The neutral Cu interstitial in FrAgF5 (C2/m) (28-atom supercell, referenced to the pure elements) was studied in r²SCAN+SOC (remark: doubtful: it includes the strain energy of another functional's geometry), where its formation energy E_f equals -2.01 eV.
WTa4Nb2 (Cm) was studied in PET-MAD-S 1.6 (machine-learned potential), where its ΔHf equals -0.02 eV/atom.
Within HSE12, a W substitutional on Y in AlB2-type YB2 (1 of 18 replaced) is found to have a mean density of states in a window of roughly ±0.4 eV centred on EF of 0.201 states/eV per atom.
Within PET-OMAD-S (machine-learned potential), YTi2Rh2 (I4/mmm) (remark: without LO-TO splitting) is found to have a highest optical phonon frequency at Γ of 290 cm-1.